Simulation summary

## Mg2BN2Cl [P63/mmc]
HSE results
net magnetic moment μ: 0.00 μB per atom

## LaNdRhIrO6 [R3]
r²SCAN results
remark: 4f moments left out
net magnetic moment μ: 0.00 μB per atom

## KAsSeS [Cc]
r²SCAN+rVV10 results
net magnetic moment μ: 0.00 μB per atom

## Mg4BeB7 [P-6m2]
r²SCAN results
net magnetic moment μ: 0.00 μB per atom

## Ti3TaN4 [I4/mmm]
r²SCAN results
net magnetic moment μ: 0.00 μB per atom

## Mg2Zr2(TeO6)(BO3)2 [C2]
r²SCAN results
net magnetic moment μ: 0.00 μB per atom

## NaLi2Ca3Mg3SbAs2Te3 [P31m]
r²SCAN results
net magnetic moment μ: 0.00 μB per atom

## trigermanium tetranitride [I-43d]
r²SCAN results
net magnetic moment μ: 0.00 μB per atom